DFT results

Q: What does r2SCAN meta-GGA give for PdY3Ge3 [C2/m]?
A: The incompressibility is 93 GPa.

Task: estimate the r²SCAN+rVV10 result for CuAlTeS [Cc].
Answer: incompressibility 72 GPa

Q: What does r2SCAN meta-GGA give for NiZr6Te2 [P-62m]?
A: The incompressibility is 121 GPa.

Task: estimate the r2SCAN meta-GGA result for Cu3PbS4 [I-42m].
Answer: incompressibility 75 GPa

Task: estimate the r2SCAN meta-GGA result for Fe4Tc [Fmmm].
Answer: incompressibility 195 GPa

Task: estimate the r²SCAN+rVV10 result for V2Ba3O7 [I4/mmm].
Answer: incompressibility 137 GPa

Task: estimate the r2SCAN meta-GGA result for Ga3Ca7N2 [Cmmm].
Answer: incompressibility 49 GPa

Q: What does r2SCAN meta-GGA give for VSe2I2 [C2/m]?
A: The incompressibility is 13 GPa.

Task: estimate the r2SCAN meta-GGA result for PbPd8 [I4/mmm].
Answer: incompressibility 168 GPa

Q: What does r2SCAN meta-GGA give for Cs12Pb11BeBr24Cl12 [P1]?
A: The incompressibility is 16 GPa.

Task: estimate the r2SCAN meta-GGA result for AgYBaSe3 [Cmcm].
Answer: incompressibility 47 GPa

Q: What does r2SCAN meta-GGA give for Mn8NbHf3 [P3m1]?
A: The incompressibility is 96 GPa.

Q: What does r2SCAN meta-GGA give for Bi2CaO5 [Pbca]?
A: The incompressibility is 81 GPa.

Task: estimate the r2SCAN meta-GGA result for Be9Nb2Ta [R-3m].
Answer: incompressibility 162 GPa

Task: estimate the r2SCAN meta-GGA result for Ga2MgSe4 [I-4].
Answer: incompressibility 38 GPa

Q: What does r²SCAN+rVV10 give for Li4CaMg8 [I4/mmm]?
A: The incompressibility is 29 GPa.

Experimentally, MgF2 (P42/mnm) has a bulk modulus of 100.13 GPa (rutile, single crystal, 293 K, isothermal, Hill average from single-crystal constants, ultrasonic pulse).
Task: estimate the r2SCAN meta-GGA result for rutile MgF2 [P42/mnm].
Answer: incompressibility 105 GPa

Q: What does r²SCAN+rVV10 give for K2NiF4-type ZrBa2O4?
A: The incompressibility is 121 GPa.

Task: estimate the r2SCAN meta-GGA result for Fe4Al3 [I4/mmm].
Answer: incompressibility 141 GPa

Q: What does r2SCAN meta-GGA give for La3Mg4Sn4 [Immm]?
A: The incompressibility is 52 GPa.

Q: What does r²SCAN+rVV10 give for Zn3Mg8PbTe12 [P1]?
A: The incompressibility is 39 GPa.

Q: What does r2SCAN meta-GGA give for Nb2HfC3 [Immm]?
A: The incompressibility is 291 GPa.

Task: estimate the r²SCAN+rVV10 result for BaTiAs2O8 [C2/m].
Answer: incompressibility 61 GPa

Task: estimate the r2SCAN meta-GGA result for Nb2CS MAX phase [P63/mmc].
Answer: incompressibility 197 GPa

Q: What does r2SCAN meta-GGA give for GdCoSi2 [Cmcm]?
A: The incompressibility is 129 GPa.

Q: What does r²SCAN+rVV10 give for NbSi [Cmcm]?
A: The incompressibility is 200 GPa.

Task: estimate the r2SCAN meta-GGA result for Sc4Te4Se [C2/m].
Answer: incompressibility 51 GPa

Q: What does r²SCAN+rVV10 give for Ir8Tc [I4/mmm]?
A: The incompressibility is 387 GPa.

Task: estimate the r2SCAN meta-GGA result for Pt5Se4 [P21/c].
Answer: incompressibility 144 GPa

Q: What does r²SCAN+rVV10 give for SnMgCs2Te4 [I-42m]?
A: The incompressibility is 19 GPa.

Q: What does r²SCAN+rVV10 give for ordered Hg0.25Cd0.75Te [P-43m]?
A: The incompressibility is 43 GPa.

Task: estimate the r2SCAN meta-GGA result for Fe4Mn [Fmmm].
Answer: incompressibility 110 GPa